Crystal & System & Method & Remark & Result \\
\hline
GaEt3 adsorbed on Si(111), with one CH3 on each top Si atom & coverage 0.87 per nm², intact & r²SCAN+rVV10 & not checked against measurements & adsorption energy E_ads (negative = exothermic) -0.59 eV \\
MeCHO adsorbed on amorphous SiO2 with 4.1 OH per nm² & coverage 0.69 per nm², intact & HSE06-D3//r²SCAN+rVV10 & the same calculation in r2SCAN+rVV10 missed its lab check; one small patch, and a learned potential made the glass; the surface is metastable, as it has a lower form; at best metastable, as a reacted form is lower in r2SCAN+rVV10 & adsorption energy E_ads (negative = exothermic) -1.01 eV \\
MoO2Br2 adsorbed on Mo(321) & - & RPBE//rev-vdW-DF2 & the same calculation in rev-vdW-DF2 missed its lab check; some starts fell apart, so it may be short-lived & E_ads (negative if bound) -4.41 eV; ΔE_form (ref. Mo(s), HBr(g), H₂O(g), H₂(g)) -5.29 eV \\
N₂H₄ adsorbed on the Ru (10-11) facet & - & RPBE//rev-vdW-DF2 & the same calculation in rev-vdW-DF2 missed its lab check & E_ads (negative if bound) -0.96 eV; formation energy referenced to gas-phase NH₃ and H₂ 1.05 eV \\